Q: What does LDA give for NaCl-type HfC?
A: The mean atomic volume is 12.0 Å^3/atom.